NbMnIr2 [P4/mmm] was studied in DFT-r2SCAN, where its average Bader volume of Nb equals 11.9 Å^3, its average Bader volume of Mn equals 10.2 Å^3 and its average Bader volume of Ir equals 18.6 Å^3.
Within DFT-r2SCAN, Y3HfZr2N6 [C2/m] is found to have an average Bader charge of Y of 1.81 e, an average Bader charge of Hf of 2.22 e, an average Bader charge of Zr of 2.10 e and an average Bader charge of N of -1.97 e.